amorphous In2O3 capped with amorphous HfO2, model's 30 In atoms bonded to six O in the amorphous In2O3 in a stack by PBEsol on HSE06 geometries (remark: atoms' shifts narrowly missed their lab check; one small model of the interface) -> average initial-state binding-energy shift ΔEB of the In 3d level from its mean in the interior of the amorphous In2O3 -0.09 eV, minimum initial-state In 3d core-level shift relative to the mean line inside the amorphous In2O3 -0.49 eV, maximum In 3d binding-energy shift in the initial-state approximation, referenced to the mean in the amorphous In2O3 interior 0.22 eV
amorphous InGaZnO4 capped with amorphous SiO2, model's 8 In atoms bonded to five O in the amorphous InGaZnO4 in a stack by PBEsol on HSE06 geometries (remark: atoms' shifts narrowly missed their lab check; one small model of the interface) -> average initial-state binding-energy shift ΔEB of the In 3d level from its mean in the interior of the amorphous InGaZnO4 0.15 eV, minimum initial-state In 3d core-level shift relative to the mean line inside the amorphous InGaZnO4 -0.22 eV, maximum In 3d binding-energy shift in the initial-state approximation, referenced to the mean in the amorphous InGaZnO4 interior 0.72 eV
Al2O3 on In-terminated InAs(001), model's 3 In atoms bonded to three O and two As in the InAs in a stack by PBEsol on HSE06 geometries (remark: atoms' shifts narrowly missed their lab check; one small model of the interface) -> mean initial-state ΔBE(In 3d) relative to the InAs interior average -0.25 eV, minimum In 3d binding-energy shift in the initial-state approximation, referenced to the mean line inside the InAs -0.45 eV, maximum initial-state In 3d binding energy shift relative to the average line inside the InAs -0.13 eV
amorphous InGa3Zn2O8 capped with amorphous HfO2, model's 3 In atoms bonded to five O in the amorphous InGa3Zn2O8 in a stack by PBEsol on HSE06 geometries (remark: atoms' shifts narrowly missed their lab check; one small model of the interface) -> average initial-state binding-energy shift ΔEB of the In 3d level from its mean in the interior of the amorphous InGa3Zn2O8 0.02 eV, minimum initial-state In 3d core-level shift relative to the mean line inside the amorphous InGa3Zn2O8 -0.11 eV, maximum In 3d binding-energy shift in the initial-state approximation, referenced to the mean in the amorphous InGa3Zn2O8 interior 0.21 eV